Computed values

According to transition-state theory with Eckart tunneling on PW6B95-D3(BJ)//ωB97X-D3(BJ), the gas-phase protonolysis of the Rh–Cp bond in CpRh(C2H4)2 by CH3SH, giving Rh(C2H4)2(CH3S) + CpH (remark: the same calculation in ωB97M-V missed its lab check on rates; part of the path wasn't followed, so the barrier may be higher) has a log10 of the rate constant in cm³ molecule⁻¹ s⁻¹ (100 °C, high-pressure limit) of -29.2, a log10 of the rate constant in cm³ molecule⁻¹ s⁻¹ (200 °C, high-pressure limit) of -26.1, a log10 of the rate constant in cm³ molecule⁻¹ s⁻¹ (300 °C, high-pressure limit) of -24.1 and a log10 of the rate constant in cm³ molecule⁻¹ s⁻¹ (400 °C, high-pressure limit) of -22.6.
According to PBEsol ΔSCF on r2SCAN+rVV10 geometries, a Cl atom (in ClMoO2; bonded to Mo) of the adsorbed product of the step MoO2Cl2 → MoO2Cl* + Cl* on W(110)-(2×1)-O (θ = 1/2, 3-fold hollow sites) (adsorbed at an areal density of 0.88/nm²) (remark: its lab check passed, but had no case like this; the product may have lower forms) has a core-level Cl 2p3/2 binding energy (from the Fermi level, calibrated to one measured line) of 198.25 eV.
According to r2SCAN+rVV10, the initially bare (0001) surface of α-Al2O3 after O → 2 Br exchange at 5.1 O sites per nm² (1.37 nm² slab cell) (remark: a rebuilt layer, which a real surface needn't reach; from a provisional projection) has a mean ICOHP of the intact back bonds to O before the modification (surface Al bonded to 1 Br of the added atoms) of -5.41 eV.
At the ωB97M-V//ωB97X-D3(BJ) level, the gas-phase ion-pair formation e⁻ + MgCpPh → MgCp⁺ + Ph⁻ + e⁻ (remark: not checked against measurements) shows a thermochemical threshold energy at 0 K of 8.58 eV.
According to HSE06, Mg on Ti's site in rutile TiO2 (P42/mnm) (net spin 1 μB at charge -1 and 0 μB at charge -2) (remark: one charge is never the lowest (negative U); depends on the cell's size; such energies were too low in their lab check) has a vertical emission energy if radiative (electron capture at charge -1) of 1.58 eV.
According to RPBE//rev-vdW-DF2, the dissociation step *CH3OH → *CH3 + *OH on O/Mo(110) with 8.0 O atoms per nm² already on the surface (slab cell with a surface area of 1.12 nm²) has an activation barrier from the adsorbed reactant of 1.18 eV, a reverse activation barrier from the separately adsorbed products of 2.05 eV and an energy of the transition state less that on the clean surface, both relative to the gas of -0.01 eV.
At the r2SCAN+rVV10 level, the reaction O-Al(NMe2)2* + NH3 → O-Al(NH2)(NMe2)* + HNMe2 (co-reactant's ligand exchange; following O-H* + Al(NMe2)3 → O-Al(NMe2)2* + HNMe2; the grafted Al is bonded to one O and one OH of the surface) on α-cristobalite SiO2(101) with a single-silanol surface concentration of 4.9 × 10¹⁴ cm⁻² (A_cell = 1.63 nm²) shows a change in the cell's outward dipole (after the step, with any gaseous product gone, from the surface before the step) of 0.11 e Å.
According to harmonic transition-state theory on optB88-vdW//rev-vdW-DF2, the formation of Rh(CO)2* and Cl* from RhCl(CO)2* on the Al/Rh-terminated RhAl(110) slab with C2H5 preadsorbed at a surface density of 4.0 nm⁻² (slab cell with a surface area of 1.01 nm²) (remark: the same calculation in rev-vdW-DF2 missed its lab check on clean surfaces' barriers; may be too fast, as any rise to the separated fragments isn't counted) has a log10 of the forward rate constant in s⁻¹ (200 °C) of 12.5, a log10 of the forward rate constant in s⁻¹ (300 °C) of 12.5, a log10 of the forward rate constant in s⁻¹ (400 °C) of 12.6 and a log10 of the reaction probability per collision from the gas (300 °C, if the layer doesn't block it) of 0.0.